Computed values

Formula  Case  Theory  Remark  Result
InN  P(In), for atomic reservoirs at Δμ(P) = -1.29 eV and Δμ(In) = 0 eV, zero being the pure element  r2SCAN with HSE06 band edges + a hydrogenic model with r2SCAN's band mass  an unsure finite-size correction; not checked against measurements  defect formation energy at the valence band maximum (q = +1) -1.51 eV; defect formation energy at the valence band maximum (q = 0) -0.84 eV
gas-phase reaction ZrCpH3 → ZrCpH2 + H  -  a collision-limit estimate on PBE0-D3(BJ)  not checked against measurements  upper bound on log10(k∞/s⁻¹) at 200 °C -16.0; upper bound on log10(k∞/s⁻¹) at 300 °C -10.4; upper bound on log10(k∞/s⁻¹) at 400 °C -6.4